Calculations on Y2ScInN4 in I-4m2 (+4.5% biaxial strain in the (001) plane) with DFT-PBE yield an electron effective mass of 0.37 m_e. With mBJ, we obtain for polar orthorhombic zirconium(IV) oxide (under biaxial strain of +2% in the (100) plane, other dimensions fixed) (remark: doubtful) an electron effective mass of 2.05 m_e. Calculations on wurtzite-derived magnesium germanium nitride with DFT-r2SCAN yield an electron effective mass of 0.26 m_e. With PW91, we obtain for Al₃GaSc₂N₆ in P3m1, no. 156 an electron effective mass of 0.50 m_e. Calculations on Al₃Ga₂P₂As₃ in R3m, no. 160 (+3% [11̄00] uniaxial strain, lateral dimensions fixed) with DFT (LDA) yield an electron effective mass of 0.10 m_e. Calculations on Zr₄HfO₁₀ in R3̄m, no. 166 with DFT-PBEsol yield an electron effective mass of 0.82 m_e. With DFT-PBEsol, we obtain for GeSi₂O₆ in C2, no. 5 ((001)-plane biaxial strain: -1%) an electron effective mass of 0.52 m_e. Calculations on SnSb₂O₆ in R3, no. 146 (+1.5% [112̄0] uniaxial strain) with PBE+D3(BJ) yield an electron effective mass of 1.31 m_e. Calculations on Ti₂ZrHfO₈ in Pmmm, no. 47 ((001)-plane biaxial strain: +1%) with DFT-r2SCAN (remark: doubtful) yield an electron effective mass of 1.07 m_e. Calculations on NbBiBa₂O₆ in Pmm2, no. 25 with DFT-PBE (remark: doubtful) yield an electron effective mass of 1.54 m_e. With DFT (LDA), we obtain for ZrS₂ (zirconium disulphide) in P3̄m1, no. 164 ((0001)-plane biaxial strain: -1%) an electron effective mass of 0.49 m_e. Calculations on TaYLa₂O₇ in Cmmm, no. 65 with SCAN (remark: doubtful) yield an electron effective mass of 0.96 m_e. Calculations on CdZnW2O8 in P2 (+1.6% biaxial strain in the (100) plane) with PBEsol+U (remark: doubtful) yield an electron effective mass of 1.93 m_e. With DFT-PBEsol, we obtain for an ultrathin sheet of MoO₃ (molybdic anhydride) (ε_biax = +2.25% in plane) an electron effective mass of 0.85 m_e. With DFT-r2SCAN, we obtain for Sn₂NiPtZr₂ in R3m, no. 160 (-3% [11̄00] uniaxial strain) (remark: doubtful) an electron effective mass of 0.98 m_e. Calculations on Sn₄Se₅S₃ in Cm, no. 8 (+3% [001] uniaxial strain) with PBE+D3(BJ) (remark: doubtful) yield an electron effective mass of 0.52 m_e. Calculations on Ga₃AlN₄ in P4̄3m, no. 215 with LAK yield an electron effective mass of 0.23 m_e. Calculations on Nb₃TaN₄ in Pmm2, no. 25 with DFT-PBE yield an electron effective mass of 0.48 m_e. In the lab, unstrained ZnS (phase not stated) shows an electron mass of 0.28 m_e (300 K). Calculations on ZnS (zinc monosulfide) in P6₃mc, no. 186 ((0001)-plane biaxial strain: -0.8%) with DFT-r2SCAN yield an electron effective mass of 0.20 m_e. With DFT-PBE, we obtain for SnGeO4 in Pmn21 (+2.25% shear strain between [001] and [100]) (remark: doubtful: the differences between the cells may be largely numerical noise or rounding) an electron effective mass of 0.17 m_e. With WC, we obtain for a sheet of WMoSe4 (+1% biaxial strain in its plane) an electron effective mass of 0.42 m_e. With DFT (LDA), we obtain for La₂ZnTiO₆ (lanthanum zinc titanate) in R3̄, no. 148 ((0001)-plane biaxial strain: -2%) (remark: doubtful) an electron effective mass of 3.17 m_e. Calculations on GeSi5 in P3m1 (+2% biaxial strain in the (0001) plane) with DFT-PBE (remark: doubtful) yield an electron effective mass of 0.30 m_e. With DFT (LDA), we obtain for ZrSi₂N₄ in Pm, no. 6 (remark: doubtful: the k-points may have missed a band edge, or a crossing of bands) an electron effective mass of 1.06 m_e. With DFT-r2SCAN, we obtain for Cd4TeS3 in P-43m (+2.4% uniaxial strain along [111]) an electron effective mass of 0.13 m_e. With DFT-PBE, we obtain for an ultrathin sheet of MoS₂ (moly disulfide) (+1.5% uniaxial strain along the shortest lattice vector) an electron effective mass of 0.44 m_e. Experimentally, unstrained SiC (α, wurtzite, P63mc) has an electron mass of 0.6 m_e. With GFN1-xTB (tight binding), we obtain for 21R-SiC in R3m (+1.6% biaxial strain in the (0001) plane, other dimensions held) an electron effective mass of 0.58 m_e. With DFT-PBEsol, we obtain for theta-aluminum(III) oxide ((001)-plane biaxial strain: -3%) an electron effective mass of 0.40 m_e. With SCAN, we obtain for Li₂CsSb in Fm3̄m, no. 225 an electron effective mass of 0.38 m_e. Calculations on ZrHfSrBaO₆ in Pmmm, no. 47 with DFT-r2SCAN yield an electron effective mass of 0.49 m_e. Calculations on TaPb₂LuO₆ in R3, no. 146 with DFT-PBE yield an electron effective mass of 1.03 m_e. With SCAN, we obtain for SnGeSi2O8 in Cmmm an electron effective mass of 0.30 m_e.